Calculated properties

tetragonal FeCu3S4 (space group I-42m, no. 121), Ni substitutional on Fe, substituted fraction x = 1/4
functional: PBEsol
lattice parameter along the a axis: 5.146 Å
unit-cell parameter c: 10.07 Å
mean distance between the dopant and its 4 nearest neighbours: 2.141 Å
change in cell volume per atom: -0.471 %

hexagonal gadolinium indate, N substitutional on O (site 4 of 4), substituted fraction x = 1/18
functional: HSE06
remark: doubtful: it includes the strain energy of another functional's geometry
energy of substitution: 5.44 eV

hexagonal GaHf3N2 (space group P6_3/mmc, no. 194), S substitutional on N, substituted fraction x = 1/16
functional: PET-OMat-S (machine-learned potential)
energy of substitution: 2.52 eV

monoclinic BiGa2In6 (space group C2/m, no. 12)
functional: HISS+SOC
remark: doubtful
electronic density of states near the Fermi level (within about 0.2 eV): 0.386 states/eV per atom

(101)-oriented tetragonal PtFeHf4 surface (space group P4/mcc, no. 124), d_slab = 8.3 Å
functional: r2SCAN+rVV10
electronic density of states near the Fermi level (within about 0.2 eV): 0.982 states/eV per atom

orthorhombic Zn2AlIr6Nb3Ca3 (space group F222, no. 22)
functional: LDA
remark: doubtful: it includes the strain energy of another functional's geometry
ΔEf: -0.43 eV/atom

tetragonal Si4CGe3 (space group P-4m2, no. 115), neutral Si vacancy defect (next to 4 Ge), 64-atom simulation cell, with respect to the elemental phases
functional: LDA
remark: doubtful: it includes the strain energy of another functional's geometry
defect formation energy: 1.64 eV

rhombohedral RuLu6O12 (space group R-3, no. 148), neutral F interstitial, 38-atom host supercell
functional: HSE06
electronic density of states near the Fermi level (within about 0.4 eV): 0.033 states/eV per atom
spin polarization around the Fermi energy: 60.77 %
total magnetization of the cell: 5 μB
largest on-site spin moment: 1.916 μB

orthorhombic Pb2Sb2O4ICl (space group Amm2, no. 38)
functional: HSE06
Cl–neighbour distance averaged over the 20 closest atoms: 3.790 Å

cubic NiSr2SbO6 (space group Fm-3m, no. 225)
functional: PBEsol
electronic density of states near the Fermi level (within about 0.4 eV): 0.233 states/eV per atom
GH: 95.35 GPa
Young's modulus (Voigt–Reuss–Hill average): 239.3 GPa
c11: 302.2 GPa
c12: 93.31 GPa
c44: 89.73 GPa

chalcopyrite ZnGeAs2 (space group I-42d), Sn substituting for Ge, 1 in 8
functional: PBEsol
energy of substitution: 0.02 eV

(001)-oriented orthorhombic AuPtNb surface (space group Cmcm, no. 63), d_slab = 11.6 Å
functional: r2SCAN
surface formation energy: 1.96 J/m²

IrBi3O7 (space group Cmcm), S substituting for Bi (4-fold site), 1 in 12
functional: HSE06
remark: doubtful: it includes the strain energy of another functional's geometry
energy of substitution: 4.43 eV

(010)-oriented monoclinic Zr3Fe2Si4 surface (space group C2/m, no. 12), d_slab = 5.8 Å
functional: LDA
remark: doubtful
vacuum work function: 4.30 eV

monoclinic niobium diarsenide (NbAs2) (space group C2/m, no. 12), Mn substitutional on Nb, substituted fraction x = 1/16
functional: OFR2
remark: doubtful: it includes the strain energy of another functional's geometry
energy of substitution: 2.02 eV

tetragonal Ga2S2Te (space group I4_1md, no. 109)
functional: HSEsol
theoretical largest gap near EF: 2.994 eV
theoretical occupied-unoccupied gap: 2.994 eV